{"compound": "hexagonal ScTc4Zr(11-20) surface", "space_group": "No. 186", "method": "DFT (r2SCAN)", "work function [eV]": 4.15}